Computed values

At the optB88-vdW//rev-vdW-DF2 level, the reaction CO* → C* + O* on Al-terminated D023-ZrAl3(110) (remark: not checked against measurements) shows a reaction energy with each species adsorbed separately of -1.76 eV.
At the HSE06 level, Pd at the Ti position (PdTi) in tetragonal strontium titanium oxide (#140) (charge -2, spin 1, about Ci symmetry, nucleus: O with 1 Ti at 1.80 Å, 1 Pd at 2.12 Å and 4 Sr at 2.64 to 2.89 Å, 2.12 Å from the atom with the most spin, mean of 6 alike) (remark: some of the distortion may be the host's own) shows an oxygen-17 hyperfine interaction tensor eigenvalue closest to zero of -37.3 MHz, a principal component of A(¹⁷O) with the second-largest magnitude of -37.4 MHz, a ¹⁷O HFC principal value Aii (greatest in magnitude) of -56.5 MHz and a core spin-polarisation contribution to A_iso(¹⁷O) of 4.75 MHz.
At the transition-state theory on r2SCAN+rVV10 level, one N2 molecule in amorphous phase of Sc₂O₃ (at one cell's bottleneck, in a ring of 4 Sc and 4 O atoms, centred 1.25 Å from the nearest atom of the undisturbed glass, closest contact N to O 2.25 Å) (remark: not checked against measurements; a learned potential made the glass; bonds of the glass change; for the intact gas, which may also react with the glass; one of the path's saddles is unconfirmed, so the barrier may be too low; a lower path may be missing; uncertain by an order of magnitude or more; a real film may be far more permeable) shows a common logarithm of that cell's permeation coefficient in mol/(m s Pa) for a dilute gas at 25 °C of -81.9, a common logarithm of that cell's permeation coefficient in mol/(m s Pa) for a dilute gas at 200 °C of -57.4 and a common logarithm of that cell's permeation coefficient in mol/(m s Pa) for a dilute gas at 400 °C of -44.9.
According to HSE06 at r2SCAN's lattice, a pair made of Li at the Al position and the H interstitial (Li_Al–Hᵢ) in wurtzite aluminum nitride (#186) (charge -1, C3v symmetry, local vibrational mode: the highest of 2, mainly a stretch of N-H) has a wave number within the harmonic approximation of 3621 cm^-1.
At the r2SCAN on HSE06 geometries level, a pair made of Cl at the O position and Zr at the Al position (ClO–ZrAl) in sapphire (aluminium oxide) (charge +1, spin 1/2, about C1 symmetry, nucleus: Al with 6 O at 1.84 to 2.00 Å, 3.46 Å from the atom with the most spin) (remark: the isotropic part lacks core polarization) shows a ²⁷Al Fermi contact coupling A_iso of 22.6 MHz and a ²⁷Al anisotropic hyperfine constant b (A∥ = a + 2b) of 1.40 MHz.
According to PBEsol, Be-substituted wurtzite SrO (2 Be replacing Sr, 16 formula units) (one quasi-random cell, stress-free) (remark: not checked against measurements; the wurtzite cell is probably only metastable; the wurtzite cell's phonons weren't tested) has a relative energy with respect to the NaCl-type structure of 110.0 meV per formula unit.
At the r2SCAN level, Ru replacing Ti at the bcc Ta(110)/C54 TiSi₂(001) coincidence interface (one solute atom per 1.18 nm², matched at 6:15 surface cells, rotated by 10.7°, Ta strained by 1.6% and 0.2%, with a the shortest axis and c the longest) (remark: this method missed its lab check; an idealized interface, with no sites tried inside the Ta; the conductor would break within itself first) shows a free-surface minus interface segregation energy per solute atom (Rice-Wang, negative = embrittling), with the solute on the TiSi₂ fracture surface of -0.25 eV and a change in ideal work of separation per unit area on solute segregation, solute remaining on the TiSi₂ surface of -0.03 J m-2.
According to r2SCAN, an O atom (bonded to 3 In and 1 Zn; 3.98 Å from the defect) at interstitial H (charge +1; as a hydroxyl; nearest metals Zn at 2.4 Å, Zn at 2.6 Å, Zn at 2.8 Å, Ga at 2.9 Å and In at 3.0 Å) in non-crystalline In–Ga–Zn oxide with [In]:[Ga]:[Zn] = 1:1:2 (remark: such values missed their lab check; a learned potential made the glass; includes a lasting rearrangement of the glass) has a ¹⁷O QCC (C_Q) of 1.80 MHz and a ηQ of 0.47.